Calculated properties

clean (0001) surface of ruthenium, Si atom (bonded to O and 3 C) of intact adsorbed SiMe3(OH), areal coverage of 0.99 per square nanometer by r²SCAN ΔSCF on r²SCAN+rVV10 geometries (remark: not checked against measurements) → initial-state part of the Si 2p3/2 shift (relative to Si bonded to O and 3 C in gaseous SiMe3(OH), after adding the adsorbate-free surface's work function) 1.63 eV
β-Si3N4 (0001) facet functionalized with NH2 at 6.0/nm² and NH at 6.0/nm², Si atom (in SiH2; bonded to 2 H, and to N of the surface) of the adsorbed product of the step N-SiH3* + H → N-SiH2* + H2 (earlier: SiH3(NiPr2) binds at N-H and loses NiPr2 as HNiPr2), areal coverage of 0.67 per square nanometer by r²SCAN ΔSCF on r²SCAN+rVV10 geometries (remark: not checked against measurements; the product may have lower forms) → initial-state part of the Si 2p3/2 shift (relative to Si bonded to 3 H and N in gaseous SiH3(NiPr2)) -0.27 eV